Simulation summary

Formula & Space group & Functional & Result \\
\hline
Bi$_{2}$O$_{7}$Sr$_{2}$ & Imma, #74 & r2SCAN meta-GGA & rms displacement at 298 K (O, a) 0.088 Å; rms displacement at 298 K (O, b) 0.107 Å; rms displacement at 298 K (O, c) 0.093 Å \\
Ba$_{2}$BiGaO & P2$_{1}$/m, #11 & r2SCAN+rVV10 & rms displacement at 298 K (Ba, a) 0.120 Å; rms displacement at 298 K (Ba, b) 0.103 Å; rms displacement at 298 K (Ba, c) 0.112 Å; rms displacement at 298 K (Ga, a) 0.120 Å; rms displacement at 298 K (Ga, b) 0.111 Å; rms displacement at 298 K (Ga, c) 0.115 Å \\